gallium nitride (space group P6₃mc), Be substituting for Ga at a mixed (a+c) threading dislocation, 1/3⟨11-23⟩(11̄00) slip system, dislocation line along [0001], lowest-energy core configuration found, 1 defect per 10.4 Å of dislocation length
functional: dielectric-dependent r2SCAN hybrid on r2SCAN geometries
remark: the same calculation in r2SCAN missed its lab check in Si; may not be converged with the cell's size
E_b to the dislocation (q = -1, E_b > 0 attractive): 1.73 eV